| Compound | Symmetry | Functional | Electron effective mass along [100] [m0] | me*[010] [m0] | Electron m* (∥ c) [m0] |
|---|---|---|---|---|---|
| FeO4V | No. 30 | r2SCAN+U | 1.5 | 2.5 | 6.1 |